compound  symmetry  theory  result  lab value
Zn2STe  P3m1  PBEsol on HSE06 bands + spin-orbit coupling  hole mobility in the ab plane at 300 K 187.4 cm2/V·s; mobility of holes in the c direction at 300 K 26.85 cm2/V·s; 300 K mobility of holes in the loading direction 26.85 cm2/V·s; mean hole mobility transverse to the applied stress at 300 K 187.4 cm2/V·s  -
GaN  -  PBEsol on HSE06 bands + spin-orbit coupling  hole mobility in the ab plane at 300 K 67.77 cm2/V·s; mobility of holes in the c direction at 300 K 53.64 cm2/V·s; 300 K mobility of holes in the loading direction 67.77 cm2/V·s; mean hole mobility transverse to the applied stress at 300 K 60.70 cm2/V·s  hole mobility = 10 cm²/(V s) (hexagonal, 300 K), hole mobility = 30 cm²/(V s) (wurtzite), hole mobility = 30 cm²/(V s) (wurtzite, highest value)
AlB3N4  P-4m2  PBEsol on HSE06 bands + spin-orbit coupling  hole mobility in the ab plane at 300 K 62.65 cm2/V·s; mobility of holes in the c direction at 300 K 51.51 cm2/V·s; mean in-plane hole mobility at 300 K (plane of strain) 62.65 cm2/V·s; hole mobility perpendicular to the strained plane at 300 K 51.51 cm2/V·s  -
Si2CGe  I-42d  PBEsol on HSE06 bands + spin-orbit coupling  hole mobility in the ab plane at 300 K 69.16 cm2/V·s; mobility of holes in the c direction at 300 K 69.74 cm2/V·s; mean in-plane hole mobility at 300 K (plane of strain) 69.16 cm2/V·s; hole mobility perpendicular to the strained plane at 300 K 69.74 cm2/V·s  -